Computed values

GaVC2 (P63mc)
functional: SevenNet-l3i5 (machine-learned potential)
formation energy: 0.37 eV per atom

MnP (P63/mmc)
functional: DFT-PBE
formation energy: -0.47 eV per atom
measured: MnP (Pnma): formation enthalpy = -27 kcal/mol (298 K)

TiIn (Pm-3m)
functional: DFT (LDA)
remark: doubtful: it includes the strain energy of another functional's geometry
formation energy: -0.06 eV per atom

PtPdNi2Ge4 (Pm)
functional: WC
remark: doubtful: it includes the strain energy of another functional's geometry
formation energy: -0.41 eV per atom